First-principles data

Calculations on Rh2Si (Pnma, #62) (Co2Si structure with b < a < c, under uniaxial tensile stress in the [010] direction) with DFT-r2SCAN (remark: past the first instability in r2SCAN) yield a transverse strain (perpendicular to the load and to [100], at 20% tensile strain) of -7.1 %.
With r²SCAN-D4/SMD//B3LYP-D4, we obtain for Ge-Ge scission by HF2⁻(aq) (Ge model cluster: GeH2(GeH3)-GeH3) (6 additional explicit water molecules, 1 M etchant, direct pathway without adduct formation) (remark: this method missed its lab check) a Gibbs energy of the reactant complex relative to the separated reactants (25 °C) of 33.5 kJ/mol, a Gibbs energy of the intermediate relative to the separated reactants (with the bond broken and a new group on the center, 25 °C) of 143.4 kJ/mol, a Gibbs energy of the second transition state relative to the separated reactants (H transfer, 25 °C) of 145.6 kJ/mol and a Gibbs energy of the product complex relative to the separated reactants (25 °C) of 43.6 kJ/mol.